Within WC, Au1 Cl4 K1 in P2₁/c, no. 14 (ε_[010] = +0.8%, uniaxial) is found to have a conduction-band effective mass of 0.92 m0.

Within v2-sregTM, 1T-ZrTe₂ (+2% strain along [112̄0], no Poisson relaxation) is found to have a near-Fermi-level density of states (DOS, window half-width ≈ 0.2 eV) of 0.251 states/eV per atom and an average Fermi velocity of 3.711 10⁵ m/s.

Within GGA-PBEsol, Ba2 Fe1 H6 in Fm3̄m, no. 225 (remark: doubtful) is found to have a total (electronic + ionic) dielectric constant of 11.9.

Within HSE, Au1 Ir1 Mo1 in P2₁/m, no. 11 is found to have a lowest zone-center optical phonon frequency (negative if imaginary) of 78.31 1/cm.